Simulation summary

Crystal  Space group  System  Method  Remark  Result
C  Fd-3m  slip by 1/6[11-2] on (111), in the glide set, under 3% compressive strain along the plane's normal, counting the work against that constant stress  LDA on r²SCAN geometries  not checked against measurements  unstable stacking-fault energy, relaxed only along the normal 6188 mJ/m²; generalized stacking fault energy (GSFE) at the end of the slip path, relaxed only normal to the fault plane 521 mJ/m²
ZrO2  P4_2/nmc, no. 137  Cu(i)  r2SCAN  -  Q_Bader(Cu), q = +2 1.06 e; Q_Bader(Cu), q = +1 0.70 e; Q_Bader(Cu), q = -1 0.07 e
asymmetric 48.2° grain boundary (5 -7 1)/(-1 -1 1) (Σ15) in fcc Al  -  -  r2SCAN  -  excess volume per unit area 0.36 angstrom; nearest-neighbor Al-Al distance (shortest) 2.61 angstrom
the gas-phase dissociative ionization e⁻ + HfCp(OMe) → Hf(OMe)⁺ + Cp + 2 e⁻  -  -  ωB97M-V//ωB97X-D3(BJ)  not checked against measurements; spin-contaminated  thermochemical threshold at 0 K 10.42 eV